At the r2SCAN+rVV10 level, a surface Ir atom (bonded to 9 Ir, and to N of the adsorbate; 0.2 Å above the adsorbate-free surface's top heavy atom) beside intact adsorbed N2 on adsorbate-free Ir (111) facet (coverage 0.98 per nm²) shows a minimum Ir–Ir bond length of 2.74 Å, a largest bond length d(Ir–Ir) of 2.79 Å and a d(Ir–N_ads) of 1.92 Å.